r2SCAN meta-GGA predicts that the B-H pair (interstitial B and interstitial H) in Cu (Fm-3m) (108-site supercell, 3.72 Å apart, sharing 1 host neighbour, B beside 6 Cu, H beside 6 Cu) has a V_rel(pair) − ΣV_rel(isolated defects) of 0.3 Å3, a maximum displacement d_max of the host atoms of 0.23 angstrom, a QTAIM atomic charge q(B) of -0.25 e, a nearest B–Cu separation of 1.92 angstrom, a QTAIM atomic charge q(H) of -0.29 e and a nearest H–Cu separation of 1.77 angstrom.

r2SCAN on HSE06 geometries gives the O_C-O_i associate in 4H-SiC (4H polytype, charge +1, spin 1/2, on the hexagonal site of C, about Cs symmetry, nucleus: Si with 4 C at 1.88 to 1.90 Å, 3.05 Å from the atom with the most spin, mean of 2 alike) (remark: this charge is never the stable one) a N↑ − N↓ in the atom's Voronoi cell of 0.008 electrons.